First-principles data

When the reaction of the [Ru(C2O4)(H2O)4]⁺ cation with the C2O4²⁻ dianion in water to produce [Ru(C2O4)2(H2O)2]⁻ plus 2 H2O (ligand, in any protonation state: oxalate) is calculated with LC-ωPBE-D3(BJ)/SMD//B3LYP-D4 with no outer waters (remark: the same calculation in ωB97M-V/SMD missed its lab check; the method's mean absolute error on like measurements is 8.8 log units), the log10 of the complex formation constant at 25 °C is 20.1. We ran ωB97M-V/SMD//B3LYP-D4 with 12 explicit outer waters on the aqueous equilibrium [Fe(H2O)6]³⁺ + C3H6NO3⁻ ⇌ [Fe(C3H6NO3)(H2O)4]²⁺ + 2 H2O (ligand, in any protonation state: L-serinate) (remark: this method missed its lab check; the method's mean absolute error on like measurements is 1.8 log units) and found that its log10 of the complex formation constant at 25 °C is 11.7 and its ΔG° of reaction at 25 °C is -66.6 kJ mol⁻¹. When the aqueous equilibrium [Pd(H2O)4]²⁺ + C3H4N2 ⇌ [Pd(C3H4N2)(H2O)3]²⁺ + H2O (ligand, in any protonation state: imidazole) is calculated with DLPNO-CCSD(T)/CBS//B3LYP-D4 plus ωB97M-V/SMD solvation with no outer waters (remark: the same calculation in ωB97M-V/SMD missed its lab check; the method's mean absolute error on like measurements is 9.5 log units), the log10 of the complex formation constant at 25 °C is 14.1. We ran ωB97M-V/SMD//B3LYP-D4 with no outer waters on the aqueous ligand exchange [TiCl(H2O)5]²⁺ + Cl⁻ → [TiCl2(H2O)4]⁺ + H2O (remark: this method missed its lab check; the method's mean absolute error on like measurements is 8.1 log units) and found that its log10 of the complex formation constant at 25 °C is 7.0 and its ΔG° of reaction at 25 °C is -39.9 kJ mol⁻¹. We ran PBE0-D3(BJ)/SMD//B3LYP-D4 with no outer waters on the reaction of [PtCl(H2O)3]⁺ with Cl⁻ in water to give dissolved [PtCl2(H2O)2] and H2O (remark: the same calculation in ωB97M-V/SMD missed its lab check; the method's mean absolute error on like measurements is 8.8 log units) and found that its log10 of the complex formation constant at 25 °C is 15.8. We ran ωB97M-V/C-PCM//B3LYP-D4 with no outer waters on the reaction [Ga(H2O)6]³⁺ + C7H3NO4²⁻ ⇌ [Ga(C7H3NO4)(H2O)3]⁺ + 3 H2O in aqueous solution (ligand, in any protonation state: dipicolinate) (remark: the same calculation in ωB97M-V/SMD missed its lab check) and found that its log10 of the complex formation constant at 25 °C is 44.2. We ran r2SCAN-D4/SMD//B3LYP-D4 with 12 explicit outer waters on the aqueous equilibrium [Ru(H2O)6]²⁺ + C3H3N2⁻ ⇌ [Ru(C3H4N2)(OH)(H2O)4]⁺ + H2O (ligand, in any protonation state: imidazole) (remark: the same calculation in ωB97M-V/SMD missed its lab check; the method's mean absolute error on like measurements is 1.9 log units; a structure keeps a stray imaginary mode) and found that its log10 of the complex formation constant at 25 °C is 21.1. When the aqueous equilibrium [Bi(NH3)3(H2O)3]³⁺ + NH3 + H2O ⇌ [Bi(NH3)4(H2O)4]³⁺ is calculated with r2SCAN-D4/SMD//B3LYP-D4 with no outer waters (remark: the same calculation in ωB97M-V/SMD missed its lab check; the method's mean absolute error on like measurements is 8.8 log units), the log10 of the complex formation constant at 25 °C is 3.5. When the aqueous equilibrium [Ti(H2O)7]⁴⁺ + Cl⁻ ⇌ [TiCl(H2O)5]³⁺ + 2 H2O is calculated with PBE0-D3(BJ)/SMD//B3LYP-D4 with no outer waters (remark: the same calculation in ωB97M-V/SMD missed its lab check; the method's mean absolute error on like measurements is 8.8 log units), the log10 of the complex formation constant at 25 °C is 18.5. We ran ωB97M-V/SMD//B3LYP-D4 with 12 explicit outer waters on the aqueous equilibrium [Fe(C3H4N2)(H2O)5]³⁺ + C3H4N2 ⇌ [Fe(C3H4N2)2(H2O)4]³⁺ + H2O (ligand, in any protonation state: imidazole) (remark: this method missed its lab check; the method's mean absolute error on like measurements is 1.8 log units) and found that its log10 of the complex formation constant at 25 °C is 5.3 and its ΔG° of reaction at 25 °C is -30.3 kJ mol⁻¹. We ran ωB97M-V/SMD//B3LYP-D4 with 12 explicit outer waters on the binding equilibrium C6H5O7³⁻ + [Sn(H2O)5]²⁺ ⇄ [Sn(C6H5O7)(H2O)]⁻ + 4 H2O (aqueous) (ligand, in any protonation state: citrate) (remark: this method missed its lab check; the method's mean absolute error on like measurements is 1.8 log units) and found that its log10 of the complex formation constant at 25 °C is 10.6 and its ΔG° of reaction at 25 °C is -60.3 kJ mol⁻¹. When the aqueous equilibrium [Zn(H2O)6]²⁺ + C2H4N4 ⇌ [Zn(C2H4N4)(H2O)5]²⁺ + H2O (ligand, in any protonation state: 3-amino-1,2,4-triazole) is calculated with PBE0-D3(BJ)/SMD//B3LYP-D4 with no outer waters (remark: the same calculation in ωB97M-V/SMD missed its lab check; the method's mean absolute error on like measurements is 8.8 log units), the log10 of the complex formation constant at 25 °C is 2.6.